Computed values

| Crystal | Symmetry | Case | Method | Result |
|---|---|---|---|---|
| B3N2As | No. 156 | fixed B3N2P cell | r2SCAN | DOS near E_F (about ±0.2 eV) 0.075 states/eV per atom |
| SrCaCu2 | No. 38 | - | r2SCAN | DOS near E_F (about ±0.2 eV) 0.543 states/eV per atom; mean Fermi velocity ⟨v_F⟩ 5.207 10⁵ m/s; intraband plasma frequency ω_p (isotropic average) 4.441 eV; orientationally averaged ρλ figure of merit 15.80 10⁻¹⁶ Ω m² |
| χ-WCo3 | - | under uniaxial strain of -3% in the [0001] direction, other dimensions fixed | r2SCAN | DOS near E_F (about ±0.2 eV) 0.579 states/eV per atom; spin polarization near the Fermi level 1.61 %; maximum spin magnetic moment on a single atom 0.503 Bohr magnetons; strain energy per atom 13.48 meV/atom; σ_uniaxial (tensile > 0) -13.40 GPa |
| Sc3Sb2 | No. 166 | - | r2SCAN+SOC | DOS near E_F (about ±0.2 eV) 0.933 states/eV per atom |
| Zr3HfZn4 | No. 123 | - | WC | DOS near E_F (about ±0.2 eV) 0.273 states/eV per atom |
| TbRu2B2 | No. 139 | under uniaxial strain of -1.5% in the [110] direction, other dimensions fixed | PBEsol | DOS near E_F (about ±0.2 eV) 1.662 states/eV per atom; spin polarization near the Fermi level -63.54 %; maximum spin magnetic moment on a single atom 5.967 Bohr magnetons; strain energy per atom 2.365 meV/atom; σ_uniaxial (tensile > 0) -3.572 GPa |
| HfTaNbC2 | No. 44 | (001) in-plane biaxial strain of +2% | MS-PBEl | DOS near E_F (about ±0.2 eV) 0.324 states/eV per atom |
| C15 LaRh2 | No. 227 | - | HSE06 | DOS near E_F (about ±0.2 eV) 0.327 states/eV per atom |